Calculated properties

| Crystal | Symmetry | Case | Functional | Remark | Result |
|---|---|---|---|---|---|
| Bi₂MnMgS₄Br₂(110) | C2/m | 11.1 Å slab | TASK | not the ground state | highest spin moment of any atom 4.567 μB |
| AgMg₃Ba₄ | P4/mmm | In-for-Mg substitution (14-fold site), substitution level 1/12 | r²SCAN | - | average DOS within approximately ±0.4 eV of the Fermi level 0.893 states/eV per atom |
| SnZn₅Sc₆ | Cmmm | - | mBEEF | - | average DOS within approximately ±0.4 eV of the Fermi level 0.675 states/eV per atom |
| AlAg₆Mg₅ | C2/m | Sn-for-Mg substitution (site 3 of 3), substitution level 1/10 | TM | doubtful: it includes the strain energy of another functional's geometry | ΔE_sub 0.17 eV |
| BiAu₃Mg₂ | P4/mmm | - | OFR2 | - | average DOS within approximately ±0.2 eV of the Fermi level 0.362 states/eV per atom |
| AlCuNb | I4mm | neutral interstitial H atom, 27-atom simulation cell, with respect to the elemental phases | optB88-vdW | doubtful: it includes the strain energy of another functional's geometry | ΔEf 0.21 eV |
| Ti2Pd3 | C2/m | Mg substituting for Pd (next to 7 Pd and 5 Ti), 1 in 18 | PET-MAD-S 1.6 (machine-learned potential) | - | ΔE_sub 1.09 eV |
| VMgN₂(112̄0) | R3̄m | 5.8 Å slab | GGA-PBEsol | - | magnetic moment per atom 0.00 μB/atom |
| Bi₂Sb₂Te₃(112̄0) | R3̄m | 10.9 Å slab | rSCAN | doubtful: it includes the strain energy of another functional's geometry | surface energy per unit area 0.39 J m-2 |
| NiFe | P4/nmm | (100) surface, 4.9 Å film | GGA-PBEsol | - | electron work function 4.46 eV |
| Cd₃Mg₂SeTe₄(112̄0) | R3m | 6.8 Å slab | HSE06 | - | mean distance to the closest neighbouring atom 2.702 Å; film thickness measured between the outermost atomic centers 5.053 Å; shortest interatomic distance 2.500 Å |
| NiSiSe | Pca2₁ | - | r2SCAN+rVV10 | - | calculated Eg^dir 0.601 eV |
| Np₃ThO₄Se₄ | I4mm | - | MACE-MPA-0 (machine-learned potential) | - | bulk modulus K 95 GPa |
| B₃As₂Sb | I4̄m2 | Sn-for-As substitution, substitution level 1/10 | HSE06 | doubtful: it includes the strain energy of another functional's geometry | ΔE_sub 2.06 eV |
| Ga₂PtZr | Pnma | - | vdW-DF3-opt2 | - | average DOS within approximately ±0.4 eV of the Fermi level 0.263 states/eV per atom |
| Zn₃CdSe₃Te | P3m1 | - | PET-OMat-S (machine-learned potential) | - | isotropic shear modulus μ (Hill approximation) 19.20 GPa; Hill-averaged Young's modulus 50.61 GPa; C11 69.31 GPa; C12 33.07 GPa; C13 29.93 GPa; C33 96.75 GPa |
| VInF3 | C2/m | (010) surface, 8.0 Å film | r²SCAN | - | calculated band gap 0.00 eV |
| TaRhP | Pnma | (001) surface, 3.6 Å film | HISS | - | average DOS within approximately ±0.2 eV of the Fermi level 0.521 states/eV per atom |
| W₄Te₃S₅ | Pm | - | rVV10 | - | atomic volume 22.1 A^3/atom |
| Pb3CdSeTe3 | Amm2 | - | HISS | - | average electron effective mass 0.20 mₑ |
| Li₂B₂S₅ | Cmcm | Si-for-B substitution, substitution level 1/8 | r2SCANh | - | calculated largest Eg near the Fermi energy 1.899 eV; calculated electronic gap between occupied and empty levels 1.899 eV; M_tot per cell 1 μB; highest spin moment of any atom 0.393 μB |
| CoFeZr₄ | I422 | Mo-for-Zr substitution, substitution level 1/16 | HSE06 | - | ΔE_sub 1.14 eV |
| Rh₃W(100) | Pmmn | 10.8 Å slab | GGA-PBEsol | - | average DOS within approximately ±0.2 eV of the Fermi level 1.057 states/eV per atom |
| In₂S₃ | I4₁/amd | Ge-for-In substitution (site 1 of 3), substitution level 1/16 | r2SCAN+D3(BJ) | doubtful | M_tot per cell 0.017 μB; highest spin moment of any atom 0.004 μB |